Calculated properties

G0W0@ωB97X-D3(BJ)//ωB97X-D3(BJ) run on gaseous TeCl(OSiMe3), name: chloro(trimethylsiloxo)tellurium (remark: not checked against measurements) finished: negative of the energy of occupied level 14 relative to vacuum, counted from the highest, degenerate levels grouped = 19.8 eV, negative of the energy of occupied level 15 relative to vacuum, counted from the highest, degenerate levels grouped = 22.2 eV, negative of the energy of occupied level 16 relative to vacuum, counted from the highest, degenerate levels grouped = 23.1 eV, negative of the energy of occupied level 17 relative to vacuum, counted from the highest, degenerate levels grouped = 25.1 eV, negative of the energy of occupied level 18 relative to vacuum, counted from the highest, degenerate levels grouped = 30.1 eV
G0W0@ωB97X-D3(BJ)//ωB97X-D3(BJ) run on gaseous AlH2(OtBu), name: (tert-butoxo)dihydridoaluminium (remark: not checked against measurements) finished: negative of the energy of occupied level 14 relative to vacuum, counted from the highest, degenerate levels grouped = 30.3 eV
G0W0@ωB97X-D3(BJ)//ωB97X-D3(BJ) run on gaseous Li(Me-amd), name: (N,N'-dimethylacetamidinato)lithium (remark: not checked against measurements) finished: negative of the energy of occupied level 14 relative to vacuum, counted from the highest, degenerate levels grouped = 22.1 eV, negative of the energy of occupied level 15 relative to vacuum, counted from the highest, degenerate levels grouped = 22.9 eV, negative of the energy of occupied level 16 relative to vacuum, counted from the highest, degenerate levels grouped = 25.6 eV, negative of the energy of occupied level 17 relative to vacuum, counted from the highest, degenerate levels grouped = 28.0 eV
G0W0@ωB97X-D3(BJ)//ωB97X-D3(BJ) run on gaseous InPhCl2, name: dichloro(phenyl)indium (remark: not checked against measurements) finished: negative of the energy of occupied level 14 relative to vacuum, counted from the highest, degenerate levels grouped = 17.7 eV, negative of the energy of occupied level 15 relative to vacuum, counted from the highest, degenerate levels grouped = 19.9 eV, negative of the energy of occupied level 16 relative to vacuum, counted from the highest, degenerate levels grouped = 23.6 eV, negative of the energy of occupied level 17 relative to vacuum, counted from the highest, degenerate levels grouped = 23.7 eV, negative of the energy of occupied level 18 relative to vacuum, counted from the highest, degenerate levels grouped = 24.0 eV, negative of the energy of occupied level 19 relative to vacuum, counted from the highest, degenerate levels grouped = 24.2 eV